DFT results

the gas-phase silylation Sb(N(CH3)2)3 + Si2H6 → Sb(N(CH3)2)2(SiH3) + SiH3N(CH3)2 by ωB97X-D3(BJ) → length of the newly formed Sb–Si bond in the first product 2.55 Å, Sb–Si Mayer bond order in the first product (new bond) 0.99, q_Sb (Hirshfeld, product 1) 0.31 e, length of the newly formed Si–N bond in the second product 1.72 Å, Mayer bond order of the second product's new silicon–nitrogen bond 1.11, q_Hirshfeld(Si) in product 2 0.34 e